First-principles data

G0W0@ωB97X-D3(BJ)//ωB97X-D3(BJ) gives gaseous CrO2H(NMe2) (name: (dimethylamido)hydridodioxochromium) (remark: not checked against measurements) an EB of occupied level 1 (numbered from the HOMO, degenerate levels grouped) of 10.3 eV, an EB of occupied level 2 (numbered from the HOMO, degenerate levels grouped) of 11.1 eV, an EB of occupied level 3 (numbered from the HOMO, degenerate levels grouped) of 11.7 eV, an EB of occupied level 4 (numbered from the HOMO, degenerate levels grouped) of 12.1 eV, an EB of occupied level 5 (numbered from the HOMO, degenerate levels grouped) of 12.6 eV and an EB of occupied level 6 (numbered from the HOMO, degenerate levels grouped) of 13.1 eV.